Simulation summary

At the DFT-r2SCAN level, La on Hf's site next to Sc on Hf's site in HfO2 (space group Pca21) (remark: the host may rearrange around La_Hf–Sc_Hf(0)) shows a binding energy (positive if they attract) (La_Hf(0) + Sc_Hf(0) → La_Hf–Sc_Hf(0)) of 0.67 eV.